Computed values

We ran r2SCAN on orthorhombic SrZrO$_{3}$ (Pnma, no. 62) (remark: without LO-TO splitting) and found that its highest Γ-point phonon frequency is 787 cm⁻¹.
We ran r2SCAN on AgGaGeO$_{4}$ (R3c, no. 161) (remark: without LO-TO splitting) and found that its highest Γ-point phonon frequency is 922 cm⁻¹.